* Pb$_2$SnS$_2$Te (10$\bar{1}$0) surface (P$\bar{3}$m1), 14.8 Å thick film: SCAN+rVV10 (remark: doubtful: it includes the strain energy of another functional's geometry) surface energy 0.33 J/m^2
* Ru$_2$IrCuAl$_2$ (P4/mmm): BEEF-vdW mean atomic volume 13.6 Å³/atom
* ordered Ba$_{0.75}$Sr$_{0.25}$O$_2$ (Fmmm): GGA-PBEsol mean atomic volume 17.0 Å³/atom
* rock-salt InAs (Fm-3m), Te substituting for As, 1 in 16: HSE06 hybrid DFT (remark: doubtful) near-Fermi-level density of states (DOS, window half-width ≈ 0.4 eV) 0.483 states/eV per atom
* Mg4La2NiAu (Amm2): MACE-MPA-0 (machine-learned potential) lowest optical phonon frequency at Γ (imaginary shown as negative) 62.68 1/cm
* Mg2C3 (Pnnm), Li substituting for Mg, 1 in 16: TM (remark: doubtful: the moment doesn't fit the electron count, so bands are partly filled on this k-mesh) theoretical largest gap near E$_F$ 1.437 eV, theoretical energy separation between the highest filled and lowest empty states 0.000 eV
* KP (100) surface (P2$_1$2$_1$2$_1$), 15.0 Å thick film: HISS (remark: doubtful: the gap is so narrow that the bands may be crossed or inverted) theoretical minimum direct energy gap 0.034 eV
* Ba$_2$SrAg$_6$ (P6/mmm): PET-OMat-S (machine-learned potential) bulk modulus B$_0$ 33 GPa
* ZrNbO$_4$F (C2/m): LDA+U (remark: doubtful) hole eff. mass (directional harmonic avg.) 4.059 m_0
* Co$_3$Ni (0001) surface (P6$_3$/mmc), 7.9 Å thick film: DFT-LDA near-Fermi-level density of states (DOS, window half-width ≈ 0.2 eV) 0.973 states/eV per atom, degree of spin polarisation around E$_F$ -62.98 %, maximum atom-resolved spin moment 1.643 Bohr magnetons
* PtPd5 (C2/m): r2SCAN+SOC near-Fermi-level density of states (DOS, window half-width ≈ 0.2 eV) 1.871 states/eV per atom
* CsAu$_2$P (110) surface (Cmcm), 8.7 Å thick film: HSE06 hybrid DFT mean nearest-neighbour (NN) spacing 2.652 Å, height difference between the highest and lowest nuclei in the film 7.845 Å, minimum atomic pair distance r$_{min}$ 2.278 Å
* PtNi$_6$Ge (P$\bar{6}$m2), Pt$_{\mathrm{Ni}}$[0] (site 1 of 2), supercell size: 24 atoms, reference: pure elements: r2SCAN meta-GGA (remark: doubtful: it includes the strain energy of another functional's geometry) formation enthalpy 0.25 eV
* NbVB (100) surface (I4/mmm), 9.9 Å thick film: r2SCAN meta-GGA near-Fermi-level density of states (DOS, window half-width ≈ 0.2 eV) 0.635 states/eV per atom
* Ni$_3$In (Pm$\bar{3}$m), Sn$_{\mathrm{In}}$, substitution level 1/8: BLYP near-Fermi-level density of states (DOS, window half-width ≈ 0.4 eV) 1.087 states/eV per atom, degree of spin polarisation around E$_F$ -26.29 %, net spin magnetization integrated over the cell 4.992 Bohr magnetons, maximum atom-resolved spin moment 0.223 Bohr magnetons
* SrPd$_2$Ga (10$\bar{1}$0) surface (P6$_3$/mmc), 11.3 Å thick film: HSE06 hybrid DFT work function 3.29 eV
* HfTeH$_2$ (11$\bar{2}$0) surface (R3m), 5.3 Å thick film: DFT-LDA theoretical minimum direct energy gap 0.900 eV
* Y$_6$NiBr$_{10}$ (001) surface (P$\bar{1}$), 8.3 Å thick film: PBEsol+U valence band maximum below the vacuum level 3.95 eV
* Ga$_2$Al$_2$AsSb$_3$ (Cm), As$_{\mathrm{Sb}}$[0] (site 5 of 6), supercell size: 48 atoms, reference: pure elements: PET-MAD-S 1.6 (machine-learned potential) formation enthalpy -0.38 eV
* L12 CoPt$_3$ (111) surface, 11.1 Å thick film: optB88-vdW work function 5.44 eV
* TiNi$_4$Cu$_3$ (Fmmm), Ta$_{\mathrm{Ti}}$, substitution level 1/4: DFT-LDA (remark: doubtful: it includes the strain energy of another functional's geometry) substitution energy E$_{sub}$ 0.47 eV
* BaAlGeF (101) surface (P4/nmm), 11.6 Å thick film: HSE06 hybrid DFT EA 2.04 eV
* Ce$_2$TeSeF$_2$ (P4mm): SevenNet-0 (machine-learned potential) ΔE$_{mix}$ vs. P4/nmm CeTeF and P4/nmm CeSeF 29.88 meV atom⁻¹
* Au$_3$AgIn$_5$ (I$\bar{4}$m2): GGA-PBEsol elastic tensor component C$_{33}$ 101.7 GPa, elastic tensor component C$_{44}$ 11.64 GPa, Poisson's ratio from the Hill-averaged bulk and shear moduli 0.410, longitudinal sound speed in the polycrystalline material 3.078 km s⁻¹, S-wave velocity of the polycrystalline material 1.205 km s⁻¹, Debye temperature (elastic) 143.7 K
* MgZn$_3$Si$_2$O$_8$ (Imm2), Au$_{\mathrm{Mg}}$, substitution level 1/4: GAM (remark: doubtful: it includes the strain energy of another functional's geometry) substitution energy E$_{sub}$ 6.55 eV
* SrCrNiP$_2$ (I$\bar{4}$m2), C$_{\mathrm{i}}$[0], supercell size: 25 atoms, reference: pure elements: MACE-MPA-0 (machine-learned potential) formation enthalpy 1.33 eV
* Mg3ZnO4 (Imm2), (100) surface, 8.7 Å film: GGA-PBEsol theoretical minimum direct energy gap 2.326 eV
* Y$_3$Rh$_2$AuZn$_3$ (P31m), V$_{\mathrm{Rh}}$[0], 27-atom supercell: HSE06 hybrid DFT near-Fermi-level density of states (DOS, window half-width ≈ 0.4 eV) 0.481 states/eV per atom
* In$_8$GaBi$_2$ (Immm): r2SCAN+SOC near-Fermi-level density of states (DOS, window half-width ≈ 0.4 eV) 0.440 states/eV per atom
* Cd2Hg4Zn6Te9Se3 (Fmm2): GGA-PBEsol heat of formation -0.34 eV atom⁻¹
* Ir$_3$Pt (I4/mmm), Ni$_{\mathrm{Pt}}$, substitution level 1/8: r2SCAN meta-GGA near-Fermi-level density of states (DOS, window half-width ≈ 0.4 eV) 1.069 states/eV per atom
* Pd$_9$AgSn$_2$ (P4/mmm), V$_{\mathrm{Sn}}$[0], 24-atom supercell: r2SCAN meta-GGA average outward movement of the atoms coordinating the defect site -0.028 Å, largest displacement of a host atom 0.072 Å